| crystal | case | theory | remark | result | experiment |
|---|---|---|---|---|---|
| TiO2 gate dielectric on Ge7Sn | - | r²SCAN with hybrid band edges | a learned potential made the glass; this method failed its lab check | ΔE_c (TiO2 minus Ge7Sn) 1.301 eV; ΔE_v (barrier for holes from Ge7Sn into TiO2) 3.34 eV | - |
| Pd(110)–single-layer SnSe interface | - | r²SCAN+rVV10 with HSE06 band edges | the sheet didn't stay whole; this method failed a lab check: a barrier's change between two contacts, against spectra | electron injection barrier 0.828 eV; hole injection barrier 0.717 eV | - |
| interface between Ru2P and GaN(10-10) | - | r²SCAN with HSE06 band edges | this method failed its lab check | electron injection barrier 1.31 eV; hole injection barrier 1.85 eV | - |
| Te substituting for N at the Pd(001)/GaN(0001) interface | impurity sheet density 1.42×10¹⁴ cm⁻² | DFT-HSE06 | the cell has a built-in field; an idealized interface; the same calculation in r2SCAN failed its lab check on Si and Ge | electron barrier height 1.54 eV; SBH for holes 1.65 eV | - |
| interface between PtGe and AlN(10-10) | - | r²SCAN with HSE06 band edges | this method failed its lab check | electron injection barrier 3.02 eV; hole injection barrier 2.59 eV | - |
| TaNi2(001) [I4/mmm]/GeO2(100) [P42/mnm] | - | r²SCAN+rVV10 with HSE06 band edges | this method failed a lab check: a barrier's change between two metals on one substrate | electron injection barrier 0.25 eV; hole injection barrier 3.50 eV | - |
| Pa-3 CoS2(100) on Fd-3m CoAl2O4(100) | - | r²SCAN+rVV10 with HSE06 band edges | this method failed a lab check: a barrier's change between two metals on one substrate | electron injection barrier 2.80 eV; hole injection barrier 2.29 eV | - |
| WIr3 on InAs(001) | - | r²SCAN with HSE06 band edges | this method failed its lab check | electron injection barrier -0.29 eV; hole injection barrier 0.54 eV | - |
| Ta0.7Mg0.3O2.05 gate dielectric on single-layer WSe2 | - | r²SCAN with hybrid band edges | a learned potential made the glass; this method failed its lab check | ΔE_c (Ta0.7Mg0.3O2.05 minus WSe2) 0.788 eV; ΔE_v (barrier for holes from WSe2 into Ta0.7Mg0.3O2.05) 3.415 eV | - |
| substitutional In on the Si site at the Er3Si5(0001)/Si(111) interface | impurity sheet density 1.3×10¹⁴ cm⁻² | DFT-HSE06 | an idealized interface; the same calculation in r2SCAN failed its lab check | electron barrier height 0.41 eV; SBH for holes 0.74 eV | - |
| interface between CaSn3 and diamond(001) | - | r²SCAN with HSE06 band edges | this method failed its lab check | electron injection barrier 4.49 eV; hole injection barrier 0.81 eV | - |
| WN(0001) [P-6m2]/Al4C3(0001) [R-3m] | - | r²SCAN+rVV10 with HSE06 band edges | this method failed a lab check: a barrier's change between two metals on one substrate | electron injection barrier 0.50 eV; hole injection barrier 1.64 eV | - |
| amorphous Si0.6Al0.4O1.1N0.47 on 4H-SiC | - | r²SCAN with hybrid band edges | a learned potential made the glass; this method failed a lab check: barrier for electrons | ΔE_c (Si0.6Al0.4O1.1N0.47 minus 4H-SiC) 1.718 eV | - |
| I4/mmm MoSi2(001) on Cmcm CaPtO3(011) | - | r²SCAN+rVV10 with HSE06 band edges | this method failed a lab check: a barrier's change between two metals on one substrate | electron injection barrier 2.11 eV; hole injection barrier 1.00 eV | - |
| Au(100) [Fm-3m]/Ge(100) [Fd-3m] | - | r²SCAN+rVV10 with HSE06 band edges | this method failed a lab check: a barrier's change between two metals on one substrate | electron injection barrier 0.64 eV; hole injection barrier 0.03 eV | Au on Ge: Schottky barrier for electrons 0.59 eV (300 K, n-type; average where reported values spread), Schottky barrier for holes 0.07 eV (p-type) |
| P213 PdGa(100) on Pmc21 AlGaN2(010) [wurtzite (10-10)] | - | r²SCAN+rVV10 with HSE06 band edges | this method failed a lab check: a barrier's change between two metals on one substrate | electron injection barrier 2.19 eV; hole injection barrier 2.20 eV | - |
| interface between PtTe and AlGaN2(000-1) | - | r²SCAN with HSE06 band edges | this method failed its lab check | electron injection barrier 2.60 eV; hole injection barrier 1.59 eV | - |
| interface between PtGe2 and Ga2AsP(001) | - | r²SCAN with HSE06 band edges | this method failed a lab check: a barrier's change between two contacts on one III–V crystal; this method failed a lab check: a barrier's change between two nitrides or other such compounds on Si or Ge | electron injection barrier 1.26 eV; hole injection barrier 0.54 eV | - |
| interface between Mo(110) and M′-fergusonite-structured YTaO4(−111) | - | r²SCAN+rVV10 with HSE06 band edges | - | electron injection barrier 1.44 eV | - |
| Pt2Te3(0001) [R-3m]/Cs2Se3(110) [Cmc21] | - | r²SCAN+rVV10 with HSE06 band edges | this method failed a lab check: a barrier's change between two metals on one substrate | electron injection barrier 1.18 eV; hole injection barrier 0.46 eV | - |
| P-6m2 NbN(10-10) on C2/c ZnSiO3(010) | - | r²SCAN+rVV10 with HSE06 band edges | this method failed a lab check: a barrier's change between two metals on one substrate | electron injection barrier 1.96 eV; hole injection barrier 3.59 eV | - |
| LaSn3 on c-BN(001) | - | r²SCAN with HSE06 band edges | this method failed its lab check | electron injection barrier 4.38 eV; hole injection barrier 1.41 eV | - |
| CaTi2O4(001) [Cmcm]/InGaN2(010) [Pmc21] [wurtzite (10-10)] | - | r²SCAN+rVV10 with HSE06 band edges | this method failed a lab check: a barrier's change between two metals on one substrate | electron injection barrier -0.19 eV; hole injection barrier 1.79 eV | - |
| Ag(100) [Fm-3m]/Dy2O3(110) [Ia-3] | - | r²SCAN+rVV10 with HSE06 band edges | this method failed a lab check: a barrier's change between two metals on one substrate; 4f levels left out | electron injection barrier 2.32 eV; hole injection barrier 3.17 eV | - |